Computed values

## CsPdF6 (space group R-3m)
r²SCAN results
distance between the nearest palladium and fluorine atoms: 1.88 angstrom
distance between the nearest cesium and fluorine atoms: 3.06 angstrom

## AgIrF5 (space group C2/c)
r²SCAN results
distance between the nearest iridium and fluorine atoms: 1.92 angstrom
distance between the nearest silver and fluorine atoms: 2.32 angstrom